First-principles data

We ran optB88-vdW on tetragonal InAu2Sb in No. 123 and found that its formation energy from the elements is 0.00 eV/atom.
We ran MS-PBEl on tetragonal Ga3PtRu2 in No. 123 and found that its formation energy from the elements is -0.47 eV/atom.
We ran rev-vdW-DF2 on orthorhombic Sn4Pt in No. 68 (remark: doubtful: it includes the strain energy of another functional's geometry) and found that its formation energy from the elements is -0.31 eV/atom.
We ran PET-MAD-S 1.6 (machine-learned potential) on tetragonal MgB2GeN4 in No. 121 and found that its formation energy from the elements is -0.60 eV/atom.
When tetragonal PtWHf2 in No. 123 is calculated with DFT (PBEsol), the formation energy from the elements is -0.53 eV/atom.
We ran MS-B86bl on Pd4Co5Ni in P-6m2 (remark: doubtful: it includes the strain energy of another functional's geometry) and found that its formation energy from the elements is 0.04 eV/atom.
We ran DFT (PBEsol) on tetragonal Na2HCl in No. 123 and found that its formation energy from the elements is -0.96 eV/atom.
When cubic Ni7Ir in No. 225 is calculated with MACE-MPA-0 (machine-learned potential), the formation energy from the elements is 0.02 eV/atom.
When Hf7ZrC2N2 in Pmm2 is calculated with SCAN (remark: doubtful: it includes the strain energy of another functional's geometry), the formation energy from the elements is -1.06 eV/atom.
We ran rev-vdW-DF2 on tetragonal ZnLi3Ir8Ge4 in No. 139 (remark: doubtful: it includes the strain energy of another functional's geometry) and found that its formation energy from the elements is -0.21 eV/atom.
We ran r²SCAN+D3(BJ) on trigonal InSbTe3 in No. 156 and found that its formation energy from the elements is -0.26 eV/atom.
We ran HSE06 hybrid DFT on Y3ZrO in Pm-3m and found that its formation energy from the elements is -1.08 eV/atom.
We ran OFR2 on orthorhombic Bi3PbO7 in No. 20 (remark: doubtful: it includes the strain energy of another functional's geometry) and found that its formation energy from the elements is -1.10 eV/atom.
When trigonal Hg5SrP4 in No. 164 is calculated with SOGGA, the formation energy from the elements is -0.04 eV/atom.
When PtCo3 in Imm2 is calculated with HSE06 hybrid DFT (remark: doubtful: it includes the strain energy of another functional's geometry), the formation energy from the elements is -0.16 eV/atom.
When HfSnVS6 in P312 is calculated with r²SCAN+D3(BJ), the formation energy from the elements is -1.09 eV/atom.
When tetragonal Li2Sr2STeF2 in No. 99 is calculated with rev-vdW-DF2, the formation energy from the elements is -2.51 eV/atom.
We ran mBEEF on tetragonal In11Nb5 in No. 99 (remark: doubtful: it includes the strain energy of another functional's geometry) and found that its formation energy from the elements is 0.03 eV/atom.
We ran DFT (PBEsol) on tetragonal SnAg4La5 in No. 123 and found that its formation energy from the elements is -0.34 eV/atom.
We ran optB88-vdW on MgHfTe2 in P63/mmc and found that its formation energy from the elements is -0.67 eV/atom.
When orthorhombic CdMgH4F8 in No. 22 is calculated with r2SCAN meta-GGA, the formation energy from the elements is -2.29 eV/atom.
When hexagonal CuAgK2Te2 in No. 187 is calculated with r2SCAN meta-GGA, the formation energy from the elements is -0.71 eV/atom.
When tetragonal Sn7Ir2Ca in No. 139 is calculated with MS-PBEl (remark: doubtful: it includes the strain energy of another functional's geometry), the formation energy from the elements is -0.33 eV/atom.
We ran HSE06 hybrid DFT on NaLiMnS2 in Cm and found that its formation energy from the elements is -1.31 eV/atom.